First-principles data

[DFT-LDA] Ta2N (space group P-31m), -2.4% uniaxial strain along [1-100]: DOS near EF (about ±0.2 eV) = 0.360 states/eV per atom
[EAM (force field)] Co2Ag3Cu3 (space group Amm2, #38): atomic volume = 14 Å³ per atom
[HSE06 hybrid DFT] MgPb2Zn3Te6 (space group P3m1, #156): atomic volume = 35 Å³ per atom
[MACE-MPA-0 (machine-learned potential)] LiHfIrGe (space group F-43m, #216) (remark: without LO-TO splitting): highest phonon wavenumber at q = 0 (without LO–TO splitting) = 415 1/cm
[r2SCAN meta-GGA] Cr7Se8 (space group C2/m) (remark: doubtful: it includes the strain energy of another functional's geometry): enthalpy of formation = -0.7 eV/atom
[r2SCAN meta-GGA] β-stannous sulfide: theoretical energy band gap = 0.5 eV [measured: SnS (orthorhombic, distorted NaCl): band gap = 1.09 eV (300 K, direct)]
[vdW-DF-cx] Ca8Pd (space group Fm-3m, #225): atomic volume = 38 Å³ per atom
[PBEsol+DMFT] Rb2PdPtO4 (space group Amm2, #38): long-time d-shell moment in the paramagnet (maximum over sites) = 0.073 Bohr magnetons, largest instantaneous d-shell magnetic moment = 0.907 Bohr magnetons, quasi-particle mass in units of the bare band mass = 1.008
[r2SCAN meta-GGA] TaNbCo6 (space group Pmm2, #25): magnetic moment = 0.8 μB/atom
[r2SCAN meta-GGA] NiCo6Ge (space group P-6m2): theoretical energy band gap = 0.0 eV
[r2SCAN meta-GGA] chalcopyrite silver selenogallate (space group I-42d, #122), +1.5% shear strain between [110] and [001]: average electron effective mass = 0.10 mₑ
[DFT (PBEsol)] GaAl4BP6 (space group Cm), +3% uniaxial strain along [010]: average electron effective mass = 0.40 mₑ
[vdW-DF-cx] C7H4NiO2S7 (space group C2/c): average electron effective mass = 3.73 mₑ
[r2SCAN meta-GGA] K2MgC2O6 (space group R-3m): atomic volume = 12 Å³ per atom
[WC] B19 TiPt, +4.5% uniaxial strain along [010]: DOS near EF (about ±0.2 eV) = 1.240 states/eV per atom, average electron speed at the Fermi level = 2.671 10⁵ m/s, σ (uniaxial, tension positive) = 10.05 GPa
[rev-vdW-DF2] Ru4IrPdGe2 (space group P-4m2, #115) (remark: doubtful: it includes the strain energy of another functional's geometry): enthalpy of formation = 0.0 eV/atom
[evGW0@r²SCAN] aluminium nitride (space group F-43m, #216): theoretical energy band gap = 5.3 eV [measured: band gap = 5.34 eV (zincblende)]
[DD-r²SCANH] Na2H4ScO4Cl (space group P4/nmm, #129): theoretical smallest valence-to-conduction band gap at the same k-point = 8.595 eV
[PBEsol+DMFT] PdRh3Ni4As2P2 (space group Fmm2, #42): long-time d-shell moment in the paramagnet (maximum over sites) = 0.042 Bohr magnetons, largest instantaneous d-shell magnetic moment = 1.211 Bohr magnetons, quasi-particle mass in units of the bare band mass = 1.165
[HSE06 hybrid DFT] InAl5As3P3 (space group P3m1), -1.5% uniaxial strain along [11-20]: average electron effective mass = 0.33 mₑ
[SCAN] Rh4Ni2In2BC (space group I4/mmm): DOS near EF (about ±0.2 eV) = 0.436 states/eV per atom
[PBEsol+DMFT] Fe2Ru9Cu (space group P4/mmm, #123), +1.5% biaxial strain in the (001) plane: long-time d-shell moment in the paramagnet (maximum over sites) = 0.714 Bohr magnetons, largest instantaneous d-shell magnetic moment = 2.025 Bohr magnetons, quasi-particle mass in units of the bare band mass = 1.454
[mBJ] LaSc3O6 (space group Imm2, #44): orientationally averaged effective hole mass (harmonic average) = 1.408 mₑ
[r2SCAN meta-GGA] plutonium (space group Fddd, #70), +1.2% biaxial strain in the (010) plane: DOS near EF (about ±0.2 eV) = 2.013 states/eV per atom, average electron speed at the Fermi level = 2.529 10⁵ m/s, energy relative to the unstrained structure = 6.483 meV/atom, average in-plane normal stress (+ tensile, − compressive) = 4.852 GPa